r2SCAN+D3(BJ)-ATM run on Pt3Pd2Zn4 [P-3m1], (11-20) surface, 4.3 Å film finished: surface energy σ = 1.67 J m⁻²
PBEsol run on V2TiC2 (0 1 0) [Immm], 4.0 Å thick finished: surface energy σ = 2.59 J m⁻²
PET-MAD-S 1.6 (machine-learned potential) run on SnZnCa (1 1 0) [F-43m], 11.7 Å thick finished: surface energy σ = 0.86 J m⁻²
LDA run on TaAu5 [C2/m], (100) surface, 6.0 Å film (remark: doubtful: it includes the strain energy of another functional's geometry) finished: surface energy σ = 1.52 J m⁻²
MACE-MPA-0 (machine-learned potential) run on ordered Cs0.2Rb0.8F (0 1 0) [C2/m], 8.0 Å thick finished: surface energy σ = 0.34 J m⁻²
PET-MAD-S 1.6 (machine-learned potential) run on In2Zn2YLa (11-20) [P-3m1], 4.6 Å thick finished: surface energy σ = 1.16 J m⁻²
LDA run on RhSbS (0 0 1) [P2_13], 9.0 Å thick (remark: doubtful: it includes the strain energy of another functional's geometry) finished: surface energy σ = 1.26 J m⁻²
r2SCAN run on CaAg2Ge2 [I4/mmm], (100) surface, 8.6 Å film finished: surface energy σ = 0.99 J m⁻²
PBEsol run on Cu3O2F2 (0 1 0) [P2_1/c], 12.0 Å thick (remark: doubtful) finished: surface energy σ = 0.67 J m⁻²
EAM (force field) run on Cu3Au2 (0001) [R-3m], 14.3 Å thick finished: surface energy σ = 1.35 J m⁻² [experimental value: Cu0.6Au0.4 (alloy): mean surface energy = 0.93 J/m² (1123 K)]
HSE06 run on Au6Ag2In [C2/m], (100) surface, 8.7 Å film (remark: doubtful: it includes the strain energy of another functional's geometry) finished: surface energy σ = 0.94 J m⁻²
HSE06 run on PdK2S2 (0 1 0) [Cmc2_1], 11.5 Å thick finished: surface energy σ = 0.52 J m⁻²
LDA run on Ni4PdFe (1 1 0) [C2/m], 12.8 Å thick (remark: doubtful: it includes the strain energy of another functional's geometry) finished: surface energy σ = 3.11 J m⁻²
r2SCAN run on Cs2NaTiBr6 [Fm-3m], (110) surface, 11.5 Å film (remark: doubtful: the reference from which the result counts may be unsound) finished: surface energy σ = 0.13 J m⁻²
MACE-MPA-0 (machine-learned potential) run on AlFeMnTi (1 1 0) [F-43m], 4.1 Å thick finished: surface energy σ = 2.07 J m⁻²
LDA run on Pt3U (0001) [P6_3/mmc], 7.4 Å thick (remark: doubtful: it includes the strain energy of another functional's geometry) finished: surface energy σ = 1.64 J m⁻²
SevenNet-l3i5 (machine-learned potential) run on BaI2O6 [C2/c], (110) surface, 12.3 Å film finished: surface energy σ = 0.23 J m⁻²
PET-OMAD-S (machine-learned potential) run on HgGe2S2 (11-20) [R-3m], 7.1 Å thick finished: surface energy σ = 0.30 J m⁻²
HISS run on GaCu2PdSc4 (10-10) [R-3m], 4.0 Å thick (remark: doubtful: it includes the strain energy of another functional's geometry) finished: surface energy σ = 1.55 J m⁻²
MACE-MPA-0 (machine-learned potential) run on CdSr2O3 (0 1 0) [Immm], 10.1 Å thick finished: surface energy σ = 0.52 J m⁻²
r2SCAN run on In2Al2P3As [P3m1], (11-20) surface, 10.1 Å film finished: surface energy σ = 0.70 J m⁻²
r2SCAN+rVV10 run on SnNi2Zr (10-10) [P6_3/mmc], 3.7 Å thick (remark: doubtful: it includes the strain energy of another functional's geometry) finished: surface energy σ = 2.48 J m⁻²
r2SCAN run on Zn6Y2Ge3 (10-10) [P-62m], 6.5 Å thick finished: surface energy σ = 1.10 J m⁻²
r2SCAN run on Sc3Y2 (1 1 0) [I4/mmm], 7.1 Å thick (remark: doubtful: it includes the strain energy of another functional's geometry) finished: surface energy σ = 1.12 J m⁻²
r2SCAN run on Ca4Ag2ZnGa [R-3m], (11-20) surface, 7.7 Å film finished: surface energy σ = 0.75 J m⁻²
HSE06 run on InRh5Sc4 (1 1 0) [P4/mmm], 9.1 Å thick (remark: doubtful: it includes the strain energy of another functional's geometry) finished: surface energy σ = 1.70 J m⁻²
MACE-MPA-0 (machine-learned potential) run on Sn3AsTe2 (1 1 0) [I4/mmm], 9.1 Å thick finished: surface energy σ = 0.22 J m⁻²
HSE03 run on Nb2Sr2O7 (1 1 0) [C2/m], 16.9 Å thick (remark: doubtful: it includes the strain energy of another functional's geometry) finished: surface energy σ = 0.52 J m⁻²
PBEsol run on MoTa3 (1 0 0) [I4/mmm], 4.6 Å thick finished: surface energy σ = 2.76 J m⁻²
r2SCAN run on La5Ag4Cu [P4/mmm], (101) surface, 14.5 Å film finished: surface energy σ = 0.94 J m⁻²
LDA run on MgZnSe2 [Pmn21], (100) surface, 8.2 Å film (remark: doubtful: it includes the strain energy of another functional's geometry) finished: surface energy σ = 0.52 J m⁻²
r2SCAN run on Ag2SiSe3 (0 1 0) [P2_1/c], 6.9 Å thick finished: surface energy σ = 0.26 J m⁻²